First-principles data

- amorphous Ga-Zn oxide (Ga:Zn = 1:1), O atom (bonded to 2 Ga and 1 Zn; 1.90 Å from the defect) at interstitial H (charge +1; as a hydroxyl; nearest metals Zn at 2.4 Å, Zn at 2.4 Å, Zn at 2.6 Å, Ga at 2.7 Å and Zn at 2.7 Å): HSE06 on r²SCAN geometries (remark: such values missed their lab check; a learned potential made the glass; includes a lasting rearrangement of the glass) oxygen-17 quadrupolar coupling C_Q 4.96 MHz
- amorphous oxide of Ga and Zn in the atomic ratio 2:1, O atom (bonded to 2 Ga and 1 Zn; 2.78 Å from the defect) at an O vacancy holding one H (charge +1; as H on metal; the missing O was bonded to 3 Ga; nearest metals Ga at 1.8 Å, Ga at 1.9 Å, Ga at 2.9 Å, Ga at 3.5 Å and Zn at 3.5 Å): r²SCAN (remark: such values missed their lab check; a learned potential made the glass) oxygen-17 quadrupolar coupling C_Q 5.08 MHz, η_Q 0.62
- a-In–Ga–Zn–O with cation ratio In:Ga:Zn = 2:3:1, O atom (bonded to 2 In and 2 Zn at 1.90 to 2.23 Å), melt-quench model no. 3, without defects: LAK on r²SCAN geometries (remark: such values missed their lab check; a learned potential made the glass) oxygen-17 quadrupolar coupling C_Q 1.37 MHz
- a-In–Ga–Zn–O with cation ratio In:Ga:Zn = 2:1:3, O atom (neighbours Ga at 1.91 Å (which has 4 O), Zn at 2.10 Å (4 O), Zn at 2.17 Å (4 O), In at 2.26 Å (5 O); 2.95 Å from the defect) at interstitial H (charge -1; as H on metal; nearest metals Zn at 1.7 Å, Zn at 1.8 Å, Zn at 1.9 Å, Ga at 3.5 Å and In at 3.5 Å): LAK on r²SCAN geometries (remark: such values missed their lab check; a learned potential made the glass; usually not the lowest form at this charge; includes a lasting rearrangement of the glass; the sign means little, as η is near 1) oxygen-17 quadrupolar coupling C_Q -3.35 MHz, η_Q 0.84
- amorphous oxide of In and Ga in the atomic ratio 1:2, O atom (bonded to 1 In and 2 Ga; 3.76 Å from the defect) at an O vacancy holding two H (charge +2; as one H on metal and a hydroxyl; the missing O was bonded to 2 In and 1 Ga; nearest metals Ga at 1.9 Å, In at 2.7 Å, Ga at 3.0 Å, Ga at 3.2 Å and In at 3.4 Å): r²SCAN (remark: such values missed their lab check; a learned potential made the glass) oxygen-17 quadrupolar coupling C_Q 5.73 MHz, η_Q 0.29
- amorphous oxide of In and Zn in the atomic ratio 2:1, O atom (bonded to 2 In and 2 Zn; to 1 In and 3 Zn without the defect; 2.98 Å from the defect) at interstitial H (charge -1; as H on metal; nearest metals Zn at 1.6 Å, Zn at 1.7 Å, In at 2.9 Å, In at 3.3 Å and Zn at 3.6 Å): HSE06 on r²SCAN geometries (remark: such values missed their lab check; a learned potential made the glass; usually not the lowest form at this charge; includes a lasting rearrangement of the glass; the sign means little, as η is near 1) oxygen-17 quadrupolar coupling C_Q -2.08 MHz
- amorphous oxide of Ga and Zn in the atomic ratio 5:1, O atom (bonded to 3 Ga at 1.88 to 1.89 Å), melt-quench model no. 5, without defects: r²SCAN with semicore states (remark: such values missed their lab check; a learned potential made the glass) oxygen-17 quadrupolar coupling C_Q 6.09 MHz
- a-In–Ga–Zn–O with cation ratio In:Ga:Zn = 3:2:1, O atom (of a hydroxyl; neighbours In at 2.26 Å (which has 6 O), In at 2.28 Å (7 O), In at 2.39 Å (6 O), In at 2.54 Å (6 O); H at 0.981 Å; 0.98 Å from the defect) at interstitial H (charge +1; as a hydroxyl; nearest metals In at 2.6 Å, In at 2.7 Å, In at 2.7 Å, Ga at 2.8 Å and In at 3.0 Å): LAK on r²SCAN geometries (remark: such values missed their lab check; a learned potential made the glass) oxygen-17 quadrupolar coupling C_Q -6.15 MHz, η_Q 0.35
- amorphous Ga-Zn oxide (Ga:Zn = 1:5), O atom (bonded to 4 Zn; 3.09 Å from the defect) at interstitial H (charge +1; as a hydroxyl; nearest metals Zn at 2.4 Å, Zn at 2.5 Å, Zn at 2.5 Å, Zn at 2.6 Å and Zn at 2.6 Å): LAK on r²SCAN geometries (remark: such values missed their lab check; a learned potential made the glass) oxygen-17 quadrupolar coupling C_Q 1.00 MHz
- amorphous oxide of In and Ga in the atomic ratio 2:1, O atom (bonded to 1 In and 2 Ga; 2.96 Å from the defect) at an O vacancy holding one H (charge +1; as H on metal; the missing O was bonded to 1 In and 2 Ga; nearest metals Ga at 1.8 Å, Ga at 2.0 Å, In at 2.6 Å, In at 3.3 Å and In at 3.3 Å): HSE06 on r²SCAN geometries (remark: such values missed their lab check; a learned potential made the glass) oxygen-17 quadrupolar coupling C_Q 5.30 MHz
- amorphous oxide of In and Ga in the atomic ratio 1:5, O atom (bonded to 3 Ga; 3.90 Å from the defect) at interstitial H (charge +1; as a hydroxyl; nearest metals Ga at 2.5 Å, Ga at 2.6 Å, In at 2.7 Å, Ga at 3.2 Å and Ga at 3.4 Å): HSE06 on r²SCAN geometries (remark: such values missed their lab check; a learned potential made the glass; includes a lasting rearrangement of the glass) oxygen-17 quadrupolar coupling C_Q 3.90 MHz
- a-In–Ga–Zn–O with cation ratio In:Ga:Zn = 1:3:6, O atom (bonded to 4 Zn at 1.93 to 2.04 Å) (the higher in coupling of 2 such), melt-quench model no. 6, without defects: r²SCAN with semicore states (remark: such values missed their lab check; a learned potential made the glass) oxygen-17 quadrupolar coupling C_Q 2.00 MHz
- a-In–Ga–Zn–O with cation ratio In:Ga:Zn = 1:4:1, O atom (bonded to 3 Ga; to 3 Ga and 1 Zn without the defect; 1.65 Å from the defect) at interstitial H (charge -1; as a hydroxyl; nearest metals Ga at 2.3 Å, Ga at 2.5 Å, Ga at 2.5 Å, Ga at 2.6 Å and Ga at 2.7 Å): HSE06 on r²SCAN geometries (remark: such values missed their lab check; a learned potential made the glass; it may ionize in a larger cell; metals trap two of the electrons, and in HSE06 such forms are almost never as stable as charge +1) oxygen-17 quadrupolar coupling C_Q 3.97 MHz
- amorphous Ga-Zn oxide (Ga:Zn = 1:2), O atom (bonded to 2 Ga and 1 Zn; 3.18 Å from the defect) at interstitial H (charge -1; as a hydroxyl; nearest metals Zn at 2.4 Å, Zn at 2.6 Å, Zn at 2.6 Å, Zn at 2.6 Å and Zn at 2.7 Å): LAK on r²SCAN geometries (remark: such values missed their lab check; a learned potential made the glass; metals trap two of the electrons, and in HSE06 such forms are almost never as stable as charge +1; includes a lasting rearrangement of the glass) oxygen-17 quadrupolar coupling C_Q 5.35 MHz
- Ga2O3 in the amorphous phase, O atom (bonded to 3 Ga; 3.17 Å from the defect) at an O vacancy (charge 0; the missing O was bonded to 3 Ga; nearest metals Ga at 1.6 Å, Ga at 1.8 Å, Ga at 2.1 Å, Ga at 3.1 Å and Ga at 3.3 Å): r²SCAN (remark: such values missed their lab check; a learned potential made the glass; the sign means little, as η is near 1) oxygen-17 quadrupolar coupling C_Q -4.75 MHz, η_Q 0.99
- amorphous oxide of In and Zn in the atomic ratio 1:2, O atom (bonded to 1 In and 3 Zn; 2.26 Å from the defect) at an O vacancy holding two H (charge +2; as one H on metal and a hydroxyl; the missing O was bonded to 2 In and 2 Zn; nearest metals Zn at 1.9 Å, In at 2.4 Å, Zn at 2.7 Å, In at 2.7 Å and Zn at 3.1 Å): r²SCAN (remark: such values missed their lab check; a learned potential made the glass) oxygen-17 quadrupolar coupling C_Q -2.63 MHz, η_Q 0.72